Task: estimate the rev-vdW-DF2 result for NbV2Si6 [C222].
Answer: density of states within about 0.2 eV of the Fermi level 0.494 states/eV per atom

Q: What does PET-OMAD-S (machine-learned potential) give for BaAg2SiSe4 [I-42m] (+1.5% biaxial strain in the (001) plane)?
A: The lowest optical phonon at the zone centre (negative if imaginary) is -38.19 cm⁻¹.

Q: What does LDA give for In3Ga3SSe5 [Cm]?
A: The computed smallest direct gap is 0.517 eV.

Q: What does PBEsol give for ordered NaMg0.5Hg0.5F3 [R3] ([1-100] axis strained uniaxially by -1%)?
A: The lowest optical phonon at the zone centre (negative if imaginary) is 103.6 cm⁻¹, the mean electronic relative permittivity is 2.355 and the long-wavelength refractive index (mean over directions) is 1.535.